Simulation summary

compound & space group & case & method & remark & result \\
\hline
BiS & P-3m1 & +3.6% shear strain between [1-100] and [0001] & rev-vdW-DF2 & - & energy relative to the unstrained cell 2.692 meV/atom; shear stress 0.897 GPa \\
tetragonal V$_5$Cr$_3$ & P4/mmm, No. 123 & +1% uniaxial deformation along [110] & PET-OMat-S (machine-learned potential) & - & energy relative to the unstrained cell 0.181 meV/atom; uniaxial stress, positive in tension 0.454 GPa \\
trigonal NaLiZnTe$_2$ & P3m1, No. 156 & (0001) in-plane biaxial strain of +1.5% & PET-OMAD-S (machine-learned potential) & - & energy relative to the unstrained cell 1.983 meV/atom; mean in-plane stress, positive in tension 0.833 GPa \\
chloranil (C$_6$Cl$_4$O$_2$) & - & (001) in-plane biaxial strain of +0.75% & rVV10 & - & energy relative to the unstrained cell 0.095 meV/atom; mean in-plane stress, positive in tension 0.124 GPa \\
Mo3S2Se4 & Cm & +2.25% biaxial strain in the (001) plane & PET-OMat-S+D3(BJ) (machine-learned potential) & - & energy relative to the unstrained cell 6.885 meV/atom; mean in-plane stress, positive in tension 2.437 GPa \\
C6Al2Cl10N2S4 & P-1 & +1% uniaxial strain along [001] & rVV10 & - & energy relative to the unstrained cell 0.054 meV/atom; uniaxial stress, positive in tension 0.063 GPa \\
monoclinic ordered AgCuAl$_{0.5}$In$_{0.5}$GaSe$_2$Te$_2$ & C2, No. 5 & (100) in-plane biaxial strain of +2% & PBEsol & - & energy relative to the unstrained cell 5.921 meV/atom; mean in-plane stress, positive in tension 1.841 GPa \\
trigonal TiCo$_2$Si$_6$ & P$\bar{3}$m1, No. 164 & (11$\bar{2}$0) in-plane biaxial strain of -2% & r2SCAN & doubtful & energy relative to the unstrained cell 10.56 meV/atom \\
orthorhombic In$_5$GaP$_4$Sb$_2$ & Pmm2, No. 25 & (010) in-plane biaxial strain of +0.8% & BEEF-vdW & - & energy relative to the unstrained cell 0.917 meV/atom; mean in-plane stress, positive in tension 0.705 GPa \\
monoclinic WMo$_2$S$_2$Se$_4$ & Cm, No. 8 & (001) in-plane biaxial strain of -3.6% & PET-OMAD-S+D3(BJ) (machine-learned potential) & - & energy relative to the unstrained cell 25.77 meV/atom; mean in-plane stress, positive in tension -7.160 GPa \\
monoclinic Sc$_5$SiSeS$_3$ & Cm, No. 8 & (010) in-plane biaxial strain of -2.4% & PET-OMat-S (machine-learned potential) & - & energy relative to the unstrained cell 16.53 meV/atom; mean in-plane stress, positive in tension -6.229 GPa \\
trigonal Pd$_2$AuAgSn$_4$ & P$\bar{3}$m1, No. 164 & +1.5% uniaxial deformation along [0001] & SCAN & doubtful & energy relative to the unstrained cell 1.121 meV/atom \\
monoclinic ordered Cd$_{0.2}$Zn$_{0.8}$Se$_{0.6}$Te$_{0.4}$ & Cm, No. 8 & (001) in-plane biaxial strain of +1.6% & r2SCAN & - & energy relative to the unstrained cell 3.297 meV/atom; mean in-plane stress, positive in tension 1.249 GPa \\
orthorhombic Zn$_7$Cu & Fmmm, No. 69 & (010) in-plane biaxial strain of -3% & r2SCAN & doubtful & energy relative to the unstrained cell 11.07 meV/atom \\
tetragonal ordered Hf$_{0.5}$Ti$_{0.5}$Ir$_2$Zn & I$\bar{4}$m2, No. 119 & (001) in-plane biaxial strain of +1.6% & PET-OMat-S (machine-learned potential) & - & energy relative to the unstrained cell 4.570 meV/atom; mean in-plane stress, positive in tension 3.281 GPa \\
α-B2O3 & P3121 & -3% uniaxial strain along [0001] & PBEsol & - & energy relative to the unstrained cell 2.031 meV/atom; uniaxial stress, positive in tension -1.871 GPa \\